Within HSE06, RuNi2Ga3 (space group P4/mmm) (remark: doubtful: it includes the strain energy of another functional's geometry) is found to have a ΔH_f of -0.5 eV atom⁻¹.

Within PBEsol, AgSb3Te4 (space group I4/mmm) is found to have a ΔH_f of 0.0 eV atom⁻¹.

Within PET-OMAD-S+D3(BJ) (machine-learned potential), Ga2 Se1 Te1 (space group C2/m) is found to have a ΔH_f of -0.4 eV atom⁻¹.

Ag4 Pd5 Zn1 (space group P4/mmm) was studied in rev-vdW-DF2 (remark: doubtful: it includes the strain energy of another functional's geometry), where its ΔH_f equals -0.1 eV atom⁻¹.

Al4 Rh3 (space group R-3m) was studied in SCAN+rVV10 (remark: doubtful: it includes the strain energy of another functional's geometry), where its ΔH_f equals -1.1 eV atom⁻¹.

An isolated sheet of Nb2 Rh1 S6 (space group C2/m) (1 layer) was studied in LDA (remark: doubtful: it includes the strain energy of another functional's geometry), where its ΔH_f equals -0.9 eV atom⁻¹.

In1 N1 Ti2 (space group R3m) was studied in vdW-DF3-opt1 (remark: doubtful: it includes the strain energy of another functional's geometry), where its ΔH_f equals -1.2 eV atom⁻¹.

Al4 Co3 Mn8 Ni1 (space group P-43m) was studied in PET-OMat-S (machine-learned potential), where its ΔH_f equals -0.3 eV atom⁻¹.

Mo1 S3 Te1 W1 (space group Cm) was studied in LDA (remark: doubtful: it includes the strain energy of another functional's geometry), where its ΔH_f equals -0.8 eV atom⁻¹.

Within r2SCAN+SOC, In7 Sn5 (space group Pmm2) is found to have a ΔH_f of 0.1 eV atom⁻¹.

Fe1 Si1 Y1 (space group P4/nmm) was studied in r2SCAN, where its ΔH_f equals -0.5 eV atom⁻¹.

Hf1 Ir4 Zr1 (space group F-43m) was studied in MS-B86bl, where its ΔH_f equals -0.7 eV atom⁻¹.

As1 Bi1 Sr1 (space group Cmcm) was studied in r2SCAN, where its ΔH_f equals -0.8 eV atom⁻¹.

In1 Nb4 Se4 Te4 (space group F-43m) was studied in PBEsol, where its ΔH_f equals -0.6 eV atom⁻¹.

Within BEEF-vdW, Ca2 Ge1 O4 (space group Fddd) is found to have a ΔH_f of -2.6 eV atom⁻¹.

Au1 Cs1 O1 (space group I4/mmm) was studied in HSE06, where its ΔH_f equals -0.8 eV atom⁻¹.